Relaxed structures from a DFT study of Hf(HF)(NH)F3 adsorbed on Hf/N-terminated HfN(100)

They can include metastable forms and reference structures, such as a clean host or a free molecule. Learned potentials proposed many of the starting structures, and made any amorphous part.

A slab (F4H2Hf41N41), relaxed in rev-vdW-DF2 with the first 40 atoms held:
88
Lattice="10.1277 0 0 0 10.1277 0 0 0 25" pbc="T T F"
N 0.01 0 6
Hf 5.074 0 6
N 3.048 1.013 6
Hf 8.112 1.013 6
Hf 1.023 2.026 6
N 6.087 2.026 6
Hf 4.061 3.038 6
N 9.125 3.038 6
N 2.035 4.051 6
Hf 7.099 4.051 6
Hf 0.01 5.064 6
N 5.074 5.064 6
Hf 3.048 6.077 6
N 8.112 6.077 6
N 1.023 7.089 6
Hf 6.087 7.089 6
N 4.061 8.102 6
Hf 9.125 8.102 6
Hf 2.035 9.115 6
N 7.099 9.115 6
Hf 0.01 0 8.265
N 5.074 0 8.265
Hf 3.048 1.013 8.265
N 8.112 1.013 8.265
N 1.023 2.026 8.265
Hf 6.087 2.026 8.265
N 4.061 3.038 8.265
Hf 9.125 3.038 8.265
Hf 2.035 4.051 8.265
N 7.099 4.051 8.265
N 0.01 5.064 8.265
Hf 5.074 5.064 8.265
N 3.048 6.077 8.265
Hf 8.112 6.077 8.265
Hf 1.023 7.089 8.265
N 6.087 7.089 8.265
Hf 4.061 8.102 8.265
N 9.125 8.102 8.265
N 2.035 9.115 8.265
Hf 7.099 9.115 8.265
Hf 8.118 0.979 10.524
Hf 1.011 2.014 10.525
Hf 4.059 3.038 10.507
Hf 7.11 4.064 10.525
Hf 0.004 5.093 10.524
Hf 3.037 6.087 10.525
Hf 6.117 7.102 10.523
Hf 2.007 9.108 10.525
Hf 5.094 10.114 10.528
N 0.009 0.002 10.559
N 3.051 1.007 10.554
N 6.091 2.027 10.557
N 9.123 3.037 10.554
N 2.03 4.05 10.552
N 5.074 5.07 10.557
N 8.113 6.076 10.56
N 1.019 7.094 10.562
N 4.061 8.102 10.552
Hf 9.115 8.108 10.626
N 7.096 9.115 10.563
Hf 3.065 1.012 12.697
Hf 6.087 2.049 12.7
Hf 9.126 3.043 12.69
Hf 2.034 4.033 12.696
Hf 5.053 5.063 12.697
Hf 4.057 8.101 12.692
N 5.047 0.019 12.849
Hf 0.05 0.075 12.798
N 8.112 1.037 12.785
N 1.032 2.041 12.842
N 4.058 3.038 12.837
N 7.088 4.038 12.842
N 0.02 5.055 12.806
Hf 8.077 6 12.798
N 3.064 6.064 12.84
Hf 1.104 7.049 12.794
N 6.069 7.072 12.784
N 2.046 9.12 12.806
Hf 7.01 9.161 12.88
N 9.114 8.107 12.952
F 8.307 6.201 14.99
F 0.963 7.122 15.006
Hf 8.97 8.18 15.028
F 0.023 9.9 14.99
N 7.237 9.042 15.066
H 6.471 9.422 15.622
H 0.615 7.298 16.406
F 10.03 7.654 17.013

A slab (F4H2Hf41N41), relaxed in rev-vdW-DF2 with the first 40 atoms held:
88
Lattice="10.1277 0 0 0 10.1277 0 0 0 25" pbc="T T F"
N 0.01 0 6
Hf 5.074 0 6
N 3.048 1.013 6
Hf 8.112 1.013 6
Hf 1.023 2.026 6
N 6.087 2.026 6
Hf 4.061 3.038 6
N 9.125 3.038 6
N 2.035 4.051 6
Hf 7.099 4.051 6
Hf 0.01 5.064 6
N 5.074 5.064 6
Hf 3.048 6.077 6
N 8.112 6.077 6
N 1.023 7.089 6
Hf 6.087 7.089 6
N 4.061 8.102 6
Hf 9.125 8.102 6
Hf 2.035 9.115 6
N 7.099 9.115 6
Hf 0.01 0 8.265
N 5.074 0 8.265
Hf 3.048 1.013 8.265
N 8.112 1.013 8.265
N 1.023 2.026 8.265
Hf 6.087 2.026 8.265
N 4.061 3.038 8.265
Hf 9.125 3.038 8.265
Hf 2.035 4.051 8.265
N 7.099 4.051 8.265
N 0.01 5.064 8.265
Hf 5.074 5.064 8.265
N 3.048 6.077 8.265
Hf 8.112 6.077 8.265
Hf 1.023 7.089 8.265
N 6.087 7.089 8.265
Hf 4.061 8.102 8.265
N 9.125 8.102 8.265
N 2.035 9.115 8.265
Hf 7.099 9.115 8.265
Hf 8.079 1.009 10.524
Hf 1.036 2.015 10.525
Hf 4.076 3.008 10.523
Hf 7.085 4.031 10.528
Hf 0.009 5.066 10.507
Hf 3.06 6.089 10.525
Hf 6.079 7.117 10.525
Hf 9.114 8.113 10.525
Hf 2.067 9.121 10.523
N 0.01 0.001 10.553
Hf 5.079 0.01 10.627
N 3.047 1.013 10.552
N 6.087 2.028 10.571
N 9.126 3.035 10.557
N 2.042 4.052 10.557
N 5.074 5.065 10.554
N 8.106 6.073 10.554
N 1.023 7.095 10.553
N 4.066 8.105 10.568
N 7.101 9.117 10.556
Hf 0.015 0 12.688
Hf 9.149 3.038 12.701
Hf 2.035 4.072 12.696
Hf 5.073 5.069 12.695
Hf 8.113 6.059 12.695
Hf 1.005 7.091 12.698
N 8.136 1.013 12.787
Hf 2.968 1.05 12.786
N 1.006 2.039 12.84
N 4.045 3.057 12.784
N 0.01 5.066 12.838
N 3.037 6.063 12.844
N 6.094 7.079 12.806
Hf 4.022 8.025 12.82
N 9.143 8.092 12.843
N 2.027 9.106 12.803
Hf 7.183 9.072 12.784
N 5.076 0.011 12.932
Hf 6.13 2.111 12.906
N 7.117 4.074 12.851
Hf 5.078 0.114 15
F 3.141 0.839 14.999
F 4.155 8.264 14.975
F 6.918 9.069 15.011
N 5.995 1.844 15.069
H 6.411 2.577 15.646
H 6.533 9.048 16.627
F 5.801 9.434 17.128

A slab (F4H2Hf41N41), relaxed in rev-vdW-DF2 with the first 40 atoms held:
88
Lattice="10.1277 0 0 0 10.1277 0 0 0 25" pbc="T T F"
N 0.01 0 6
Hf 5.074 0 6
N 3.048 1.013 6
Hf 8.112 1.013 6
Hf 1.023 2.026 6
N 6.087 2.026 6
Hf 4.061 3.038 6
N 9.125 3.038 6
N 2.035 4.051 6
Hf 7.099 4.051 6
Hf 0.01 5.064 6
N 5.074 5.064 6
Hf 3.048 6.077 6
N 8.112 6.077 6
N 1.023 7.089 6
Hf 6.087 7.089 6
N 4.061 8.102 6
Hf 9.125 8.102 6
Hf 2.035 9.115 6
N 7.099 9.115 6
Hf 0.01 0 8.265
N 5.074 0 8.265
Hf 3.048 1.013 8.265
N 8.112 1.013 8.265
N 1.023 2.026 8.265
Hf 6.087 2.026 8.265
N 4.061 3.038 8.265
Hf 9.125 3.038 8.265
Hf 2.035 4.051 8.265
N 7.099 4.051 8.265
N 0.01 5.064 8.265
Hf 5.074 5.064 8.265
N 3.048 6.077 8.265
Hf 8.112 6.077 8.265
Hf 1.023 7.089 8.265
N 6.087 7.089 8.265
Hf 4.061 8.102 8.265
N 9.125 8.102 8.265
N 2.035 9.115 8.265
Hf 7.099 9.115 8.265
Hf 5.075 -0.001 10.511
Hf 8.126 1.034 10.525
Hf 1.011 2.056 10.523
Hf 4.049 3.048 10.528
Hf 7.132 4.057 10.522
Hf 3.025 6.07 10.526
N 1.018 7.087 10.545
Hf 6.1 7.081 10.524
N 4.065 8.097 10.549
Hf 9.129 8.077 10.531
Hf 2.03 9.109 10.524
N 0.01 0.001 10.553
N 3.042 1.015 10.559
N 6.087 2.032 10.558
N 9.124 3.034 10.556
N 2.034 4.053 10.564
Hf 0 5.053 10.621
N 5.076 5.063 10.556
N 8.111 6.075 10.557
N 7.105 9.121 10.552
Hf 3.051 1 12.701
Hf 6.066 2.025 12.701
Hf 5.073 5.064 12.692
Hf 1.053 7.149 12.734
Hf 4.079 8.11 12.693
Hf 7.102 9.128 12.698
Hf 0.015 10.122 12.694
N 5.076 -0.001 12.841
N 8.096 0.988 12.832
N 1.042 2.01 12.791
N 4.066 3.036 12.846
Hf 2.082 4.031 12.786
N 7.075 4.051 12.781
N 3.063 6.089 12.81
Hf 8.058 6.112 12.792
N 6.076 7.096 12.837
N 9.125 8.115 12.831
N 2.048 9.126 12.835
Hf 9.091 2.963 12.882
N 0.004 5.071 13.005
N 9.165 3.086 15.042
F 1.912 4.472 15.02
F 8.264 6.047 14.985
H 2.106 6.107 15.123
F 1.58 6.934 15.132
Hf 9.927 4.854 15.239
H 8.859 2.346 15.676
F 0.086 5.304 17.098
